Simulation summary

Task: estimate the r²SCAN result for Rb2CuAuH6 (space group I4/mmm).
Answer: E(VB) − E(VB−1) 0.87 eV